Calculated properties

Crystal  Space group  Functional  Result
AlC₂CuV₄  P6̄m2  DFT-r2SCAN  closest V–C contact distance 1.99 Å; closest V–Cu contact distance 2.64 Å; closest V–Al contact distance 2.73 Å
CaAgIn  P-62m  DFT-r2SCAN  closest Ag–In contact distance 2.88 Å; closest Ca–Ag contact distance 3.15 Å
Al₂CaGa₄  Cmcm  DFT-r2SCAN  shortest Ga–Ga bond length 2.45 Å; closest Ga–Al contact distance 2.48 Å; closest Ca–Ga contact distance 3.19 Å
GeSi  Pmma  DFT-r2SCAN  shortest Si–Si bond length 2.37 Å; closest Ge–Si contact distance 2.40 Å